Calculated properties

Calculations on Li3CrO3H3 (space group R3) (on the lattice of Li3MoO3H3) with DD-RSH-CAM yield a calculated band gap of 4.30 eV.
Calculations on ordered Cu2ZnSi0.5Ge0.5Se3Te (space group Pm) (applied [010]–[100] shear of +5.4%) with DFT-HSE06 yield a calculated smallest direct gap of 0.869 eV, an energy relative to the unstrained cell of 6.998 meV/atom and a shear stress of 1.792 GPa.
With DFT-r2SCAN, we obtain for Ag2BeSiS4 (space group P1) (remark: doubtful) a hole mass (harmonic mean over directions) of 1.454 m_e.
With DFT (LDA), we obtain for TlAlAu2Ti2 (space group P-4m2) a formation energy of -0.34 eV/atom.
Calculations on V3C (space group Cmcm) with DFT-r2SCAN yield a formation energy of -0.43 eV/atom.
With DFT-r2SCAN, we obtain for Ni3IrZr2Si4 (space group P-4m2) a volume of 14.0 Å³/atom.
Calculations on Ir2MnTa (space group P4/mmm) (FM configuration) with BLYP (remark: doubtful) yield a volume of 15.3 Å³/atom.
Calculations on NbYSe4 (space group I4_1/a) (P = 2 GPa) with DFT-PBEsol (remark: doubtful: the gap is so narrow that the bands may be inverted) yield a hole mass (harmonic mean over directions) of 0.693 m_e.
Calculations on VTaGe (space group I4/mmm) with DFT (LDA) yield a calculated band gap of 0.00 eV.
Calculations on C26H16Se2 (space group P21/c) with vdW-DF2 (remark: doubtful: it includes the strain energy of another functional's geometry) yield a formation energy of 0.00 eV/atom.
Calculations on YCd2SrTe4 (space group P2/m) with r2SCAN+SOC yield a calculated band gap of 0.00 eV.
Calculations on C18H12N2O2 (space group C2) (P = 2 GPa) with HSE06+D3(BJ) yield a calculated band gap of 3.55 eV.